reduced-density amorphous InGaZnO4 (ρ = 5.24 g cm⁻³), O atom (bonded to 2 In and 1 Ga at 1.85 to 2.13 Å) (the higher in coupling of 2 such), quenched, defect-free, sample ID 8
functional: HSE06 on r2SCAN geometries
remark: such values missed their lab check; a learned potential made the glass
NQCC C_Q for ¹⁷O: 5.20 MHz